DFT results

Q: What does PBEsol give for Ga4N3F3 (space group C2, no. 5)?
A: The mean electron effective mass is 0.20 m_e.

Task: estimate the rev-vdW-DF2 result for Ge4S2SeTe (space group Pm, no. 6) (biaxially strained by +2% in the (001) plane, cell otherwise fixed).
Answer: mean electron effective mass 0.18 m_e

Task: estimate the r2SCAN result for BaPbSn2O6 (space group P4/mmm).
Answer: mean electron effective mass 0.25 m_e

Task: estimate the PBEsol result for the indium aluminum nitride InAl2N3 (space group Cc, no. 9) (-1.5% isotropic strain within the (010) plane).
Answer: mean electron effective mass 0.24 m_e

Q: What does PBE give for ScBi2AlO6 (space group Imm2)?
A: The mean electron effective mass is 0.67 m_e.

Task: estimate the r2SCAN result for Sb2Sn2O7 (space group Fd-3m, no. 227).
Answer: mean electron effective mass 0.40 m_e

Task: estimate the GLLB-SC result for ordered Mg0.5Zn0.5O (space group Pm, no. 6).
Answer: mean electron effective mass 0.36 m_e

Task: estimate the LDA result for the barium strontium titanium oxide BaSrTi2O6 (space group I4mm, no. 107) (under +4.5% shear between [001] and [100]).
Answer: mean electron effective mass 0.57 m_e

Task: estimate the LDA result for GaBN2 (space group P3m1).
Answer: mean electron effective mass 0.40 m_e

Q: What does rev-vdW-DF2 give for PbSnSSe (space group Amm2, no. 38) (remark: doubtful)?
A: The mean electron effective mass is 0.22 m_e.

Q: What does PBEsol give for cotunnite (PbCl2) (space group Pnma, no. 62) (+3.6% isotropic strain within the (010) plane) (remark: doubtful: the k-points may have missed a band edge, or a crossing of bands)?
A: The mean electron effective mass is 0.97 m_e.

Task: estimate the r2SCAN+D3(BJ) result for CuTe2I (space group P2_1/c, no. 14) (under +4.5% shear between [001] and [010]) (remark: doubtful).
Answer: mean electron effective mass 0.76 m_e

Q: What does PBEsol give for ordered Al0.5In0.5N (space group R-3m, no. 166)?
A: The mean electron effective mass is 0.17 m_e.

Task: estimate the r2SCAN+rVV10 result for In3GaSe3S (space group P3m1).
Answer: mean electron effective mass 0.13 m_e

Q: What does LDA give for Ba5As3H (space group P6_3/mcm, no. 193) (remark: doubtful)?
A: The mean electron effective mass is 0.27 m_e.

Q: What does rVV10 give for InB2N3 (space group Fmm2, no. 42)?
A: The mean electron effective mass is 0.76 m_e.